Co3 Pd2 [P6$_3$/mmc]
functional: LDA
density of states N(E) averaged over approximately E$_F$ ± 0.4 eV: 1.090 states/eV per atom
near-E$_F$ spin polarization: -61.84 %
highest spin magnetic moment among all atomic sites: 1.876 μB

Nb4InGaC2 [P-6m2], neutral Nb interstitial, 32-atom cell
functional: HSE06
density of states N(E) averaged over approximately E$_F$ ± 0.4 eV: 0.312 states/eV per atom

cubic perovskite BaFeO$_3$, indium at the iron position, 1 in 8
functional: r2SCAN
density of states N(E) averaged over approximately E$_F$ ± 0.4 eV: 0.132 states/eV per atom
near-E$_F$ spin polarization: 37.27 %
total magnetization of the cell: 26.97 μB
highest spin magnetic moment among all atomic sites: 3.417 μB

Ru9 Sb8 Zn7 [Fm$\bar{3}$m], tin at the antimony position (4-fold site), 1 in 8
functional: PBEsol
density of states N(E) averaged over approximately E$_F$ ± 0.4 eV: 0.722 states/eV per atom

In1 Mn1 V6 [Pm$\bar{3}$], neutral indium vacancy, 32-atom cell
functional: MS-PBEl
density of states N(E) averaged over approximately E$_F$ ± 0.4 eV: 1.174 states/eV per atom

MgMo4Ir5 [P4/mmm], neutral Mg vacancy, 40-atom cell
functional: r2SCAN+SOC
density of states N(E) averaged over approximately E$_F$ ± 0.4 eV: 0.684 states/eV per atom

Pd3Ni [P4/mmm], neutral Pd vacancy (next to 12 Pd), 32-atom cell
functional: r2SCAN
density of states N(E) averaged over approximately E$_F$ ± 0.4 eV: 1.002 states/eV per atom
near-E$_F$ spin polarization: -52.47 %
total magnetization of the cell: 15.19 μB
highest spin magnetic moment among all atomic sites: 1.123 μB

C54 TiSi2 [Fddd], Ru substituting for Ti, 1 in 12
functional: PBEsol
density of states N(E) averaged over approximately E$_F$ ± 0.4 eV: 0.332 states/eV per atom

Ga5 Rh1 Zr3 [P31m]
functional: MGGAC
density of states N(E) averaged over approximately E$_F$ ± 0.4 eV: 0.377 states/eV per atom

Sc3Pd2NiSn3 [P-62m], neutral Sc interstitial, 27-atom cell
functional: HSE06
density of states N(E) averaged over approximately E$_F$ ± 0.4 eV: 0.331 states/eV per atom

Ag4SnSe5 [I4/m], neutral Ag vacancy, 40-atom cell
functional: PBEsol
density of states N(E) averaged over approximately E$_F$ ± 0.4 eV: 0.483 states/eV per atom

Re1 S4 W1, 2D sheet
functional: LDA
density of states N(E) averaged over approximately E$_F$ ± 0.4 eV: 0.494 states/eV per atom

Mo2 S8 Ta1 W1 [Pm], neutral molybdenum vacancy (site 1 of 2), 24-atom cell
functional: r2SCAN+SOC
density of states N(E) averaged over approximately E$_F$ ± 0.4 eV: 0.381 states/eV per atom

Ti2 V3 W1 [R$\bar{3}$m]
functional: r2SCAN
density of states N(E) averaged over approximately E$_F$ ± 0.4 eV: 1.673 states/eV per atom

Al4 Cu4 Ta3 W1 [Cm], zirconium at the tantalum position (next to 5 Al, 7 Cu, 3 Ta and 1 W), 16.7% Zr
functional: r2SCAN
remark: doubtful: the average over energy may be far from the value at the Fermi level itself, and can even change the other way
density of states N(E) averaged over approximately E$_F$ ± 0.4 eV: 0.476 states/eV per atom

Sc2RuZn2 [I4/mmm]
functional: HSE06
density of states N(E) averaged over approximately E$_F$ ± 0.4 eV: 0.262 states/eV per atom

Ba2 Pt1 Si1 [Amm2], zinc at the silicon position, 1 in 8
functional: HSE06
density of states N(E) averaged over approximately E$_F$ ± 0.4 eV: 0.489 states/eV per atom

As2 Bi1 Sb1 [Pm], silicon at the arsenic position (next to 2 Bi and 4 Sb), 1 in 16
functional: r2SCAN+SOC
density of states N(E) averaged over approximately E$_F$ ± 0.4 eV: 0.175 states/eV per atom

S3 Zr2 [P$\bar{3}$1c], neutral sulfur self-interstitial, 40-atom cell
functional: PBEsol
density of states N(E) averaged over approximately E$_F$ ± 0.4 eV: 0.410 states/eV per atom

Pt5 W1 [R32], neutral tungsten vacancy, 24-atom cell
functional: LAK
density of states N(E) averaged over approximately E$_F$ ± 0.4 eV: 0.835 states/eV per atom

Mo1 Ni8 V1 [P4/m]
functional: PBEsol
density of states N(E) averaged over approximately E$_F$ ± 0.4 eV: 1.217 states/eV per atom
Voigt–Reuss–Hill shear modulus: 101.0 GPa
Hill-averaged Young's modulus: 266.6 GPa
frequency of the highest optical mode at Γ in the computed cell: 275.3 cm⁻¹
excess enthalpy over a mechanical mixture of I4/m MoNi$_4$ and I4/m VNi$_4$: 0.468 meV per atom
Poisson's ratio (Hill): 0.320

C1 Hf3 N2 Zr1 [R3m], phosphorus at the nitrogen position (next to 6 Hf), 1 in 8
functional: PBEsol
density of states N(E) averaged over approximately E$_F$ ± 0.4 eV: 0.467 states/eV per atom

Hf1 N4 Ti1 Zr2 [I$\bar{4}$m2]
functional: TM
density of states N(E) averaged over approximately E$_F$ ± 0.4 eV: 0.398 states/eV per atom

C4 Mo1 Ti6 V1 [R3m]
functional: HSE06
density of states N(E) averaged over approximately E$_F$ ± 0.4 eV: 0.516 states/eV per atom

Al2 Co1 Cr1 Pt2 Ti2 [P$\bar{4}$m2], neutral cobalt-on-titanium antisite defect, 32-atom cell
functional: PBEsol
density of states N(E) averaged over approximately E$_F$ ± 0.4 eV: 0.685 states/eV per atom
near-E$_F$ spin polarization: -0.08 %
total magnetization of the cell: 5.062 μB
highest spin magnetic moment among all atomic sites: 1.234 μB

A15 Mo3Pt [Pm-3n], As substituting for Pt, 12.5% As
functional: r2SCAN
density of states N(E) averaged over approximately E$_F$ ± 0.4 eV: 0.876 states/eV per atom

Fe1 Nb6 Ru1 [Pm$\bar{3}$]
functional: LDA
density of states N(E) averaged over approximately E$_F$ ± 0.4 eV: 0.872 states/eV per atom

Hf1 Se8 Ta2 Zr1 [Cm]
functional: r2SCAN+rVV10
density of states N(E) averaged over approximately E$_F$ ± 0.4 eV: 0.385 states/eV per atom

Ni4 O8 Sr1 [R$\bar{3}$m]
functional: HSE06
density of states N(E) averaged over approximately E$_F$ ± 0.4 eV: 0.001 states/eV per atom
highest spin magnetic moment among all atomic sites: 1.729 μB

delta-AuSn [P63/mmc], Cr substituting for Au, 1 in 16
functional: HSE06
remark: doubtful
density of states N(E) averaged over approximately E$_F$ ± 0.4 eV: 0.283 states/eV per atom
total magnetization of the cell: 4.468 μB

ZrTa3Ir4Si4 [Pm], neutral Ir vacancy (site 3 of 4), 24-atom cell
functional: HSE06
density of states N(E) averaged over approximately E$_F$ ± 0.4 eV: 0.305 states/eV per atom

Co1 Fe10 Ni1 [P$\bar{1}$]
functional: r2SCAN
density of states N(E) averaged over approximately E$_F$ ± 0.4 eV: 0.475 states/eV per atom
near-E$_F$ spin polarization: -46.11 %
Voigt–Reuss–Hill shear modulus: 95.90 GPa
Hill-averaged Young's modulus: 246.6 GPa
highest spin magnetic moment among all atomic sites: 2.866 μB
excess enthalpy over a mechanical mixture of C2/m Fe$_5$Co and C2/m Fe$_5$Ni: -7.561 meV per atom